Within DD-PBE0, F-doped amorphous In-Zn-O (one F_O, In:Zn = 5:1) (at an O site with original In–O bond lengths of 2.04, 2.11 and 2.15 Å) (remark: a learned potential made the glass; not checked against measurements; one site in one model) is found to have a Fermi level, counted upwards from the conduction band minimum, at which the ion takes two electrons and parts into a neutral O vacancy and a distant ion (charge +1) of 0.64 eV.